Calculated properties

formula  symmetry  functional  bulk elastic modulus [GPa]
hexagonal Bi3Sn5Zr10  P-62m  r²SCAN+rVV10  111
orthorhombic Ag2BaZn3  Cmcm  DFT (r2SCAN)  57
Hf6MnRu5  Immm  DFT (r2SCAN)  204
monoclinic O6ReSb  P21/m  DFT (r2SCAN)  76
monoclinic Ni2O5Zn  C2/m  DFT (r2SCAN)  97
hexagonal C3Nb4Si  P63/mmc  DFT (r2SCAN)  253
Fe3Co  P4/mmm  DFT (r2SCAN)  199
tetragonal Er2NpO6  P42/mnm  r²SCAN+U  163
orthorhombic F5TeTl  Pnma  r²SCAN+rVV10  24
orthorhombic AgLa2Ni2  Cmmm  r²SCAN+rVV10  69